| Formula | Space group | System | Functional | Remark | Result |
|---|---|---|---|---|---|
| Ta2Ce3N6 | I4/mmm | - | r2SCAN | - | density 8.99 g/cm³; energy above competing phases -41 meV/atom; cohesive energy 6.76 eV/atom; states at Fermi level 0.57 per eV per atom |
| EuCO3 (europium(II) carbonate) | P63mc | - | r²SCAN+rVV10 | - | formation energy -2.41 eV/atom |
| GeB2O3F2 | P31m | - | r²SCAN+D4 | - | formation energy -2.46 eV/atom |
| Cs2FeBr6 | Fm-3m | - | r²SCAN+U | - | formation energy -1.21 eV/atom |
| Ag2HgSe2 | P-3m1 | - | r²SCAN+rVV10 | - | density 8.64 g/cm³; energy above competing phases 85 meV/atom; cohesive energy 2.59 eV/atom; states at Fermi level 0.15 per eV per atom |
| ordered K0.2Li0.8Br | P21 | - | a learned potential, harmonic, on a structure that the potential relaxed and DFT didn't | - | lowest optical phonon at Γ (negative if imaginary) by a learned potential 26 cm⁻¹; highest phonon at Γ without the LO shift by a learned potential 377 cm⁻¹; lowest phonon among the waves that double the cell (negative if imaginary) by a learned potential -9 cm⁻¹; top of the phonon spectrum by a learned potential 390 cm⁻¹ |
| NiTa2O6 | P42/mnm | - | r²SCAN+U | - | density 8.41 g/cm³; energy above competing phases -34 meV/atom |
| CrFe4O8 | Cm | - | r²SCAN+U | - | formation energy -1.64 eV/atom |
| TlZnCa | P-6m2 | - | r2SCAN | - | formation energy -0.37 eV/atom |
| SnLiF3 | R-3 | - | HSE06+D3 | - | formation energy -2.60 eV/atom |
| BiNaK2 | Fm-3m | - | r²SCAN+rVV10 | - | density 3.48 g/cm³; cohesive energy 1.78 eV/atom |
| TcVCl6 | C2 | - | HSE06+D3 | - | net magnetic moment 0.00 μB/atom |
| Be3LiBO5 | P1 | - | r2SCAN | - | shear modulus 144.3 GPa; Young's modulus 349 GPa |
| Ca3C3S | Cm | - | AFQMC on cohesion (with the RPA's size correction) | - | cohesive energy by AFQMC 5.21 eV per atom; share of the cohesive energy that comes from correlation 32 % |
| CaSnB2O6 | R-3 | start: r²SCAN | G₀W₀@r²SCAN | - | least direct gap by G0W0 from r2SCAN 7.38 eV; excess of the least direct gap over the band gap by G0W0 from r2SCAN 0.35 eV |
| Ba3AgKTe3 | P4/mmm | - | r²SCAN+rVV10 | - | formation energy -1.49 eV/atom |
| VZnO2 | R-3m | - | r2SCAN | - | largest atomic moment 2.13 μB; magnetisation 0.00 T; lead of parallel spins over the best other order -279 meV per magnetic atom |
| BeSiN2 (beryllium silicon nitride) | P-4m2 | - | the RPA on two polymorphs (on PBEsol's orbitals) | - | energy above the other structure by the RPA 6 meV per atom |
| TlCrMo2O8 | P-3 | - | r2SCAN | - | largest atomic moment 2.33 μB; magnetisation 0.00 T; lead of parallel spins over the best other order -1 meV per magnetic atom |
| CsPrCdTe3 | Cmcm | - | PBE | 4f moments left out | net magnetic moment 0.00 μB/atom |
| Si3B4O12 | P-43m | - | PBE | - | volume 18.7 Å³/atom |
| Cs2HgCl4 (cesium tetrachloromercurate) | I4/mmm | - | DD-r²SCANH with spin-orbit coupling | - | excess of the least direct gap over the band gap by DD-r2SCANH 1.39 eV |
| RbW2O6 | Fd-3m | - | r2SCAN | - | volume 15.2 Å³/atom |
| WOCl2 (tungsten oxydichloride) | P63/m | - | r²SCAN+rVV10 | - | volume 24.5 Å³/atom |